Simulation summary

crystal & symmetry & system & theory & remark & electron affinity (EA) [eV] \\
\hline
Sr4CaO5 & I4/m & (001) surface, 5.1 Å film & r²SCAN+D3(BJ) & - & 0.9 \\
RbSb2Se4 & P-1 & (110) surface, 10.6 Å film & optPBE-vdW & - & 3.4 \\
Mg2RuH6 & Fm-3m & (111) facet, thickness t = 11.4 Å & BLYP & - & 1.8 \\
Ca2NbN3 & C2/c & (100) surface, 9.2 Å film & vdW-DF3-opt2 & - & 3.2 \\
In2Ga2Se3Te & Pm & isolated sheet, 3-layer stack & r²SCAN+D3(BJ)-ATM & doubtful & 4.8 \\
InGaSTe & R3m & isolated sheet, 3-layer stack & TM & doubtful & 5.3 \\
InSiTe3 & P-31m & isolated sheet, layer count 1 & HSE06+D3 & - & 4.2 \\
Sr3SiO & Pnma & (001) facet, thickness t = 3.5 Å & HSE12s & - & 2.2 \\
Hg2Zn3Te5 & R3m & (11-20) facet, thickness t = 8.8 Å & PBEsol & - & 3.9 \\
In2AlSb3 & Imm2 & (010) facet, thickness t = 6.8 Å & PBEsol & - & 4.6 \\
InAlTe3 & P21/c & (010) facet, thickness t = 12.2 Å & PBEsol & - & 4.7 \\
Ga3N2P & C2 & (100) facet, thickness t = 5.1 Å & r2SCAN & - & 4.4 \\
Ge2SSe & - & neutral Se vacancy in a sheet, 32-atom cell & HSE12s & - & 3.6 \\
HfZrS6 & - & isolated sheet & rev-vdW-DF2 & doubtful & 4.9 \\
Rb2UO4 & I4/mmm & (100) facet, thickness t = 6.5 Å & HSE06 & - & 1.8 \\
Ga4Al2AsSb5 & C2 & (100) facet, thickness t = 6.4 Å & LDA & - & 4.7 \\
BaGeO3 & P212121 & (100) facet, thickness t = 6.8 Å & HSE12 & - & 1.1 \\
Cs2CeI6 & Fm-3m & (111) facet, thickness t = 13.6 Å & HSEsol & - & 4.5 \\
SnPtO4 & C2/m & isolated sheet, layer count 1 & OFR2 & - & 5.0 \\
Ba2AuP & R-3m & (11-20) surface, 9.3 Å film & r2SCAN & - & 2.4 \\
PtTeSe4 & - & sheet & SG4 & - & 4.4 \\
In4AlP4As & I-4m2 & (100) surface, 4.1 Å film & PBEsol & - & 3.7 \\
CsNaPtAs2 & Cmcm & (100) facet, thickness t = 6.8 Å & HISS & - & 0.8 \\
MgSnGe2O6 & C2/c & (001) facet, thickness t = 10.7 Å & HSE06 & - & 2.8 \\
HgIn4As4Se & R3m & (11-20) facet, thickness t = 6.5 Å & HSE06 & - & 4.2 \\
GeTe2 & - & film with its surfaces parallel to the (001) planes, roughly 12 angstroms thick & vdW-DF2 & - & 5.2 \\
MgGaNO & Pca21 & (100) facet, thickness t = 14.0 Å & r2SCAN & - & 3.0 \\
CaHSBr & P63mc & (11-20) surface, 4.3 Å film & HSE06 & - & 2.3 \\
AlAsSiS & P3m1 & isolated sheet, 3-layer stack & r²SCAN+D4+SOC & doubtful & 5.3 \\
IrSiTe & P21/c & (010) surface, 9.4 Å film & PBEsol & - & 4.9 \\
LaAlO3 & C2/c & (010) surface, 9.8 Å film & PBEsol+D3 & - & 2.3 \\
Sn2TeS6 & P-31m & isolated sheet, layer count 1 & r²SCAN+D3(BJ) & - & 4.9 \\